Simulation summary

- Rh2O3(II)-type indium(III) oxide(1 0 0) surface, 15.9 Å thick film: PBEsol surface energy 1.16 J/m2
- ordered TaGe₀.₅Si₁.₅(0 1 0) surface [Amm2], 7.0 Å thick film: PBEsol mean distance to the nearest neighbour 2.637 Å, distance between the film's outermost nuclei 4.961 Å, shortest distance between two atoms 2.569 Å
- BC2N [Pmm2], Se substituting for B, 1 in 8: PBE calculated widest gap near the Fermi level 0.264 eV, calculated gap between filled and empty levels 0.000 eV; vs lab value: undoped BC2N (phase not stated): band gap = 2.0 eV
- Ga6Te3SeS2, sheet: PBEsol (remark: doubtful) electron affinity 4.34 eV
- antifluorite Rb2Se [Fm-3m], (110) surface, 11.5 Å film: MACE-MPA-0 (machine-learned potential) surface energy 0.20 J/m2
- omega-phase titanium: r2SCAN density of states within about 0.2 eV of the Fermi level 0.808 states/eV per atom, mean Fermi velocity 2.160 10⁵ m/s
- B₃Sb₂As(1 0 0) surface [Imm2], 5.4 Å thick film: SCAN calculated band gap 0.00 eV
- NbMoS₂Se₂ [P3m1], As_S defect (next to 3 Mo), -0.8% (0001) epitaxial strain, dopant fraction 1/8: GFN1-xTB (tight binding) density of states within about 0.4 eV of the Fermi level 0.655 states/eV per atom
- Al2Ga2SbAs3 [Cmm2]: PBE hole mass (harmonic mean over directions) 0.107 m_e, energy of mixing from Al4SbAs3 and Ga4SbAs3 in the P-43m structure 2.824 meV/atom
- ordered CdBr₁.₅Cl₀.₅, two-dimensional crystal: PBE ionization energy 7.50 eV
- TiN (titanium nitride), (0 0 1) surface plane, 8.4 Å thick film: BLYP density of states within about 0.2 eV of the Fermi level 0.542 states/eV per atom
- SnSi₅ [P3̄m1], In_Si defect (site 4 of 5), substituted fraction x = 1/30: PW91 density of states within about 0.4 eV of the Fermi level 0.131 states/eV per atom